DFT results

According to r2SCAN meta-GGA, a neutral Cs vacancy defect in tetragonal Cs2MgCdBi2 [P-4m2] (24 atoms per supercell, pure elements as reference) has a formation enthalpy of 1.71 eV.
According to HSE06 hybrid DFT, a neutral Ag-on-Mg antisite defect (next to 4 Ag, 8 Ca and 2 Mg) in monoclinic Ca3Mg2Ag [C2/m] (36 atoms per supercell, pure elements as reference) (remark: doubtful: it includes the strain energy of another functional's geometry) has a formation enthalpy of -0.47 eV.
At the DFT (PBEsol) level, a neutral S vacancy defect in orthorhombic Rb2CuTaS4 [Fddd] (32 atoms per supercell, pure elements as reference) shows a formation enthalpy of 3.57 eV.
At the r2SCAN+rVV10 level, a neutral Ga-on-In antisite (site 2 of 3) in In3Ga2N5 [R3m] (30-atom cell, from the pure elements) (remark: doubtful: it includes the strain energy of another functional's geometry) shows a formation enthalpy of -1.11 eV.
At the DFT (PBEsol) level, a neutral N vacancy defect (site 2 of 7) in rhombohedral InGa3Al3N7 [R3m] (42 atoms per supercell, pure elements as reference) shows a formation enthalpy of 3.01 eV.
At the PET-MAD-S 1.6 (machine-learned potential) level, a neutral Ti-on-Pd antisite defect (next to 10 Pd and 2 Ti) in cubic TiPd7 [Fm-3m] (Ti-rich limit, 32-atom supercell) shows a formation enthalpy of -2.03 eV.
At the PET-OMat-S+D3(BJ) (machine-learned potential) level, a neutral As vacancy defect (site 4 of 4) in triclinic InGa6As4Sb3 [P1] (28 atoms per supercell, pure elements as reference) shows a formation enthalpy of 2.28 eV.
At the MS0 level, a neutral interstitial Ar atom in monoclinic La2TaNbO8 [C2] (24 atoms per supercell, pure elements as reference) (remark: doubtful: it includes the strain energy of another functional's geometry) shows a formation enthalpy of 4.84 eV.
According to rVV10, neutral interstitial Pt in tetragonal ZrPt5As [P4/mmm] (28 atoms per supercell, pure elements as reference) (remark: doubtful: it includes the strain energy of another functional's geometry) has a formation enthalpy of 3.15 eV.
At the MACE-MPA-0 (machine-learned potential) level, a neutral O vacancy defect (site 4 of 9) in triclinic US2O9 [P-1] (24 atoms per supercell, pure elements as reference) shows a formation enthalpy of 2.23 eV.
According to r2SCAN meta-GGA, a neutral Si vacancy defect in tetragonal ZrCuSiP [P4/nmm] (32 atoms per supercell, pure elements as reference) has a formation enthalpy of 1.95 eV.
According to DFT (PBEsol), a neutral S vacancy defect (site 4 of 8) in monoclinic Cd5Zn5S8Se2 [Cm] (40 atoms per supercell, pure elements as reference) has a formation enthalpy of 2.56 eV.
At the r2SCAN+D3(BJ)-ATM level, a neutral Bi vacancy defect in tetragonal TiPd6Bi [P4/mmm] (32 atoms per supercell, pure elements as reference) shows a formation enthalpy of 1.44 eV.
At the PET-OMAD-S (machine-learned potential) level, a neutral Si vacancy defect in monoclinic Hf5C3Si2 [C2/m] (30 atoms per supercell, pure elements as reference) shows a formation enthalpy of 2.26 eV.
According to SCAN, neutral interstitial Sb in triclinic InGa6Sb7 [P1] (28 atoms per supercell, pure elements as reference) (remark: doubtful: it includes the strain energy of another functional's geometry) has a formation enthalpy of 3.10 eV.
According to TM, a neutral In vacancy (site 7 of 7) in In7P2Sb5 [Cm] (42-atom cell, from the pure elements) (remark: doubtful: it includes the strain energy of another functional's geometry) has a formation enthalpy of 2.43 eV.
According to HSE06 hybrid DFT, a neutral Rb-on-K antisite defect in tetragonal RbKMgH4 [I4mm] (63 atoms per supercell, pure elements as reference) (remark: doubtful: it includes the strain energy of another functional's geometry) has a formation enthalpy of 0.08 eV.
According to DFT (PBEsol), a neutral O vacancy in LaLuCu2O2Se2 [P4mm] (32-atom cell, from the pure elements) has a formation enthalpy of 6.16 eV.
According to N12, a neutral interstitial H atom in monoclinic Pd6B [C2/c] (B-rich limit, 42-atom supercell) (remark: doubtful: it includes the strain energy of another functional's geometry) has a formation enthalpy of -0.14 eV.
At the GAM level, a neutral Se interstitial in TiSn2PtSe8 [P1] (24-atom cell, from the pure elements) (remark: doubtful: it includes the strain energy of another functional's geometry) shows a formation enthalpy of 1.61 eV.
According to r2SCAN meta-GGA, a neutral interstitial O atom in tetragonal MnAu9Ag2 [P4/mmm] (24 atoms per supercell, pure elements as reference) (remark: not the ground state) has a formation enthalpy of 1.42 eV.
According to r2SCAN+D3(BJ), a neutral Ca vacancy defect (17-fold site) in triclinic Ca3Ag4Al7 [P-1] (28 atoms per supercell, pure elements as reference) has a formation enthalpy of 2.76 eV.
According to HSE06 hybrid DFT, a neutral Rb-on-K antisite defect in rhombohedral Rb2KAg3Sb2 [R-3m] (32 atoms per supercell, pure elements as reference) (remark: doubtful: it includes the strain energy of another functional's geometry) has a formation enthalpy of -0.09 eV.
According to PET-OMat-S (machine-learned potential), a neutral Hf vacancy in HfTi4C2N3 [R3m] (40-atom cell, from the pure elements) has a formation enthalpy of 4.74 eV.
At the r2SCAN+D3(BJ) level, a neutral interstitial O atom in orthorhombic Zr3TaN2 [Cmcm] (24 atoms per supercell, pure elements as reference) shows a formation enthalpy of -4.65 eV.
At the DFT (PBEsol) level, a neutral Mo vacancy defect in orthorhombic VMo2NbO8 [Cmmm] (24 atoms per supercell, pure elements as reference) (remark: not the ground state; doubtful) shows a formation enthalpy of 3.20 eV.
At the r2SCAN+D3(BJ) level, a neutral Ag-on-Sr antisite defect in tetragonal SrAg2Te2 [I4/mmm] (25 atoms per supercell, pure elements as reference) (remark: doubtful: it includes the strain energy of another functional's geometry) shows a formation enthalpy of 4.76 eV.
At the r2SCAN+D3(BJ)-ATM level, neutral interstitial As in tetragonal In4PAsSb2 [I-42m] (32 atoms per supercell, pure elements as reference) (remark: doubtful) shows a formation enthalpy of 2.18 eV.
According to HSE06 hybrid DFT, a neutral interstitial O atom in orthorhombic Ti5NbAl6 [Immm] (36 atoms per supercell, pure elements as reference) (remark: doubtful: it includes the strain energy of another functional's geometry) has a formation enthalpy of -3.33 eV.
At the SevenNet-0 (machine-learned potential) level, a neutral Cd vacancy defect in rhombohedral CdOsF6 [R-3] (32 atoms per supercell, pure elements as reference) shows a formation enthalpy of 2.53 eV.
According to N12, a neutral Ag-on-Mg antisite defect in orthorhombic KMgAgSe2 [Cmme] (30 atoms per supercell, pure elements as reference) has a formation enthalpy of 2.52 eV.
At the PBEsol+D3 level, a neutral Al vacancy defect (site 2 of 6) in rhombohedral GaAl3As4 [R3m] (48 atoms per supercell, pure elements as reference) (remark: doubtful: it includes the strain energy of another functional's geometry) shows a formation enthalpy of 3.99 eV.